Calculated properties

An ultrathin sheet of ordered Hf0.5Zr0.5S2 (biaxial in-plane strain ε = +1%) was studied in GGA-PBEsol, where its hole mass (harmonic mean over directions) equals 0.245 m_e, its energy relative to the unstrained cell equals 1.913 meV/atom and its mean in-plane stress, positive in tension equals 0.924 N/m.
Within r2SCAN+D3(BJ), CuSn3O4 in P4mm, no. 99 ((001) biaxial strain, ε = -0.8%) is found to have a density of states within about 0.2 eV of the Fermi level of 0.193 states/eV per atom, an energy relative to the unstrained cell of 1.575 meV/atom and a mean in-plane stress, positive in tension of -1.854 GPa.
Within GGA-PBEsol, PtNiCuAl in P4mm is found to have a calculated band gap of 0.0 eV.
Within PBE+D3(BJ), wurtzite CdS in P63mc (-2% uniaxial strain along [11-20]) is found to have an energy relative to the unstrained cell of 1.441 meV/atom and a uniaxial stress, positive in tension of -0.917 GPa.
Within DFT-LDA, ordered Ga0.5Al0.5Sb in P3m1, no. 156 is found to have a lowest optical phonon at the zone centre (negative if imaginary) of 42.54 cm⁻¹.
Al4P3Sb in R3m (-2% uniaxial strain along [0001]) was studied in GFN1-xTB (tight binding), where its volume equals 22 Å³ per atom.
Within DFT-LDA, BiVSe4 in P-6m2 (remark: doubtful: it includes the strain energy of another functional's geometry) is found to have a formation energy of -0.2 eV per atom.
Within GGA-PBE, half-Heusler ZrCoBi ((110) biaxial strain, ε = +4.5%) is found to have a volume of 21 Å³ per atom.
Within GGA-PBEsol, BaPbZr2O6 in Cm, no. 8 ((100) biaxial strain, ε = -2.25%) is found to have a lattice constant a of 6.064 Å, a lattice constant b of 5.749 Å, a lattice constant c of 8.141 Å, a density of 7.290 g/cm³, a mean distance to the nearest neighbour of 2.142 Å and a shortest distance from Zr to its first shell of neighbours of 2.026 Å.
GeSiN2O in Cm, no. 8 ((100) biaxial strain, ε = -1.5%) was studied in GGA-PBEsol, where its lattice constant a equals 10.19 Å, its lattice constant b equals 2.939 Å, its lattice constant c equals 4.708 Å, its density equals 3.825 g/cm³, its mean distance to the nearest neighbour equals 1.701 Å and its shortest distance from Ge to its first shell of neighbours equals 1.767 Å.
Within HSE03, ScAl3O6 in R3, no. 146 ([0001] axis strained uniaxially by +1.2%) is found to have a calculated smallest direct gap of 7.085 eV.
Within r²SCAN, H2HgGeO4 in Pmc21, no. 26 (in the H2HgSiO4 lattice) (remark: doubtful: a control may not isolate what it is meant to, or may not be quite as described) is found to have an electron effective mass of 0.28 electron masses.